Computed values

- Zn3BeTe4 (P-43m), (210) surface, ending in half a plane of Zn over Te, Zn (out of ZnBe) and Te, from the bulk band edges: HSE06 ionization potential (IP) 5.22 eV
- orthorhombic AgNb3O8 (Ibam), (011) surface, terminated by O over O and 2 O, from the bulk band edges: HSE06 ionization potential (IP) 7.98 eV
- BaTi2O5 (Pnma), (100) surface, ending in Ba over O and O, from the bulk band edges: r2SCAN ionization potential (IP) 4.95 eV
- monoclinic BaUTiO6 (P2_1/c), (011) surface, terminated by O over O and Ba, from the bulk band edges: r2SCAN ionization potential (IP) 5.96 eV
- GdScS3 (Pnma), (121) surface, ending in S over 2 S, S and S, from the bulk band edges: HSE06 ionization potential (IP) 6.66 eV
- rh-In2O3, (0001) surface, terminated by In over 3 O, from the bulk band edges: HSE06 ionization potential (IP) 7.34 eV; vs lab value: In2O3 (Ia-3): ionisation energy 8.15 eV
- Mg2Si2AsP3 (C2), (100) surface, ending in half a plane of P over MgSi, from the bulk band edges: r2SCAN ionization potential (IP) 5.82 eV
- fergusonite LuNbO4 (C2/c), (11-1) surface, ending in O over Lu, from the bulk band edges: HSE06 ionization potential (IP) 6.77 eV
- hexagonal BaZn(CO3)F2 (P6_3/m), (10-12) surface, terminated by F over O, from the bulk band edges: r2SCAN ionization potential (IP) 7.69 eV
- orthorhombic BaPdS2 (Cmcm), (010) surface, terminated by Ba over 2 S, from the bulk band edges: HSE06 ionization potential (IP) 4.08 eV
- orthorhombic Gd5Y3O12 (I2_12_12_1), (101) surface, terminated by GdO3 over 2 Gd, from the bulk band edges: r2SCAN ionization potential (IP) 4.79 eV
- rhombohedral CoAuS2 (R-3m), (01-15) surface, terminated by a half layer of Au over S, from the bulk band edges: r2SCAN ionization potential (IP) 5.49 eV
- Ba2Y2O5 (C2/m), (001) surface, ending in half a plane of O over Ba, from the bulk band edges: HSE06 ionization potential (IP) 3.50 eV
- YAlS3 (Pnma), (010) surface, ending in half a plane of Al over S, from the bulk band edges: HSE06 ionization potential (IP) 6.36 eV
- tetragonal SrS3 (P-42_1m), (101) surface, terminated by S over Sr, from the bulk band edges: r2SCAN ionization potential (IP) 4.95 eV
- monoclinic BaFe2Se3 (Pm), (100) surface, terminated by Se over Ba, from the bulk band edges: HSE06 ionization potential (IP) 5.61 eV